VN2S6 (R3), +1.5% biaxial strain in the (0001) plane by HISS -> density of states within about 0.2 eV of the Fermi level 0.315 states/eV per atom
Al2COSc6 (Fm-3m, #225) by r2SCAN meta-GGA -> density of states within about 0.2 eV of the Fermi level 0.483 states/eV per atom
AuPt4 (C2/m, #12) by HSE06 hybrid DFT (remark: doubtful: this method may have relaxed the cell to another structure than the given one) -> density of states within about 0.2 eV of the Fermi level 0.951 states/eV per atom
ScSe (P63/mmc, #194) by DFT-LDA -> density of states within about 0.2 eV of the Fermi level 0.650 states/eV per atom, mean Fermi velocity 3.795 10⁵ m/s
Mo3S4Se2 (P3m1, #156) by r2SCAN+rVV10 -> density of states within about 0.2 eV of the Fermi level 0.416 states/eV per atom
B2 VRu (Pm-3m) by DFT (PBEsol) -> density of states within about 0.2 eV of the Fermi level 1.613 states/eV per atom, mean Fermi velocity 3.088 10⁵ m/s
Mo6AlSi (Pm-3) by HSE03 -> density of states within about 0.2 eV of the Fermi level 0.399 states/eV per atom
AlCu2Ti (Fm-3m, #225), -0.8% (001) biaxial strain by DFT-LDA -> density of states within about 0.2 eV of the Fermi level 0.404 states/eV per atom, mean Fermi velocity 5.130 10⁵ m/s, energy relative to the unstrained cell 0.530 meV/atom, mean in-plane stress, positive in tension -0.986 GPa
SnTe6Ti2 (C2/m, #12) by DFT-LDA (remark: doubtful) -> density of states within about 0.2 eV of the Fermi level 0.504 states/eV per atom
BiInO2Sc (I4mm, #107), under biaxial strain of +2.4% in the (001) plane, other dimensions fixed by vdW-DF -> density of states within about 0.2 eV of the Fermi level 0.245 states/eV per atom
Mo2Nb4W3 (P-3m1, #164) by HISS+SOC -> density of states within about 0.2 eV of the Fermi level 0.456 states/eV per atom
Al3Rh2Ti (P4/mmm, #123) by r2SCAN meta-GGA -> density of states within about 0.2 eV of the Fermi level 0.383 states/eV per atom
CuMn3 (Pm-3m, #221), in the unit cell of Mn3Pt by optB88-vdW -> density of states within about 0.2 eV of the Fermi level 1.790 states/eV per atom, mean Fermi velocity 1.978 10⁵ m/s, spin polarisation near the Fermi level 55.21 %, largest spin moment on one atom 0.726 μB
AuCuGa4 (P4/mmm, #123) by WC -> density of states within about 0.2 eV of the Fermi level 0.298 states/eV per atom
B2 CuPd, pressure: 16 GPa by r2SCAN meta-GGA -> density of states within about 0.2 eV of the Fermi level 0.774 states/eV per atom, mean Fermi velocity 3.652 10⁵ m/s
GaTi (Cmcm, #63) by r2SCAN meta-GGA -> density of states within about 0.2 eV of the Fermi level 0.695 states/eV per atom, mean Fermi velocity 4.086 10⁵ m/s, energy relative to the P4/mmm structure 32.25 meV/atom
Cu2MnNi (I-4m2, #119) by DFT (PBEsol) -> density of states within about 0.2 eV of the Fermi level 0.431 states/eV per atom, mean Fermi velocity 5.054 10⁵ m/s, spin polarisation near the Fermi level -3.42 %, shear modulus (Hill average) 77.00 GPa, Young's modulus (Hill average) 201.0 GPa, elastic constant C11 226.4 GPa
YSc2Pd3 (P4/mmm) by HSE06 hybrid DFT -> density of states within about 0.2 eV of the Fermi level 0.529 states/eV per atom
CuHfNbRu (Pmmm, #47) by r2SCAN+rVV10 -> density of states within about 0.2 eV of the Fermi level 0.543 states/eV per atom, mean Fermi velocity 4.798 10⁵ m/s
Au2Si (Cmcm, #63) by r2SCAN meta-GGA -> density of states within about 0.2 eV of the Fermi level 0.195 states/eV per atom, energy relative to the Fm-3m structure 30.32 meV/atom
C15 LaNi2 (Fd-3m, #227) by r2SCAN+rVV10 -> density of states within about 0.2 eV of the Fermi level 0.562 states/eV per atom
GePd5 (R32, #155), in the unit cell of Pd5Sn by DFT (PBEsol) -> density of states within about 0.2 eV of the Fermi level 0.834 states/eV per atom
AlCuIrPd (F-43m, #216), ε_[110] = -1%, uniaxial by LAK -> density of states within about 0.2 eV of the Fermi level 0.351 states/eV per atom, mean Fermi velocity 5.848 10⁵ m/s
Pd2Tl3 (P-3m1, #164), -0.8% (10-10) biaxial strain by r2SCAN meta-GGA -> density of states within about 0.2 eV of the Fermi level 0.283 states/eV per atom, energy relative to the unstrained cell 0.876 meV/atom, mean in-plane stress, positive in tension -0.827 GPa
Nb2Ta3 (C2/m, #12) by HISS -> density of states within about 0.2 eV of the Fermi level 0.989 states/eV per atom
SbRh3 (Pm-3m) by HSE06 hybrid DFT -> density of states within about 0.2 eV of the Fermi level 0.252 states/eV per atom, mean Fermi velocity 5.039 10⁵ m/s
F2K3N4Rb (Cm, #8), pressure: 10 GPa by AM05 -> density of states within about 0.2 eV of the Fermi level 0.366 states/eV per atom
GeZn2 (Fm-3m, #225), in the unit cell of Zn2Si by MS-B86bl -> density of states within about 0.2 eV of the Fermi level 0.195 states/eV per atom, mean Fermi velocity 10.61 10⁵ m/s
S3Se2TeTi3 (P3m1, #156), in the unit cell of Mo3S3Se2Te by HSE06+D3(BJ) -> density of states within about 0.2 eV of the Fermi level 0.355 states/eV per atom
PtTe5 (Cmmm), at 1.5 GPa by r2SCAN+rVV10 -> density of states within about 0.2 eV of the Fermi level 0.307 states/eV per atom
BiGd2O2 (I4/mmm, #139), +1% [001] uniaxial strain, lateral dimensions fixed by DFT (PBEsol) -> density of states within about 0.2 eV of the Fermi level 0.141 states/eV per atom, spin polarisation near the Fermi level -11.89 %, largest spin moment on one atom 6.831 μB, energy relative to the unstrained cell 0.661 meV/atom, uniaxial stress, positive in tension 1.041 GPa
AuIn2Ir (Pmmm, #47) by LDA (VWN) -> density of states within about 0.2 eV of the Fermi level 0.417 states/eV per atom, mean Fermi velocity 6.806 10⁵ m/s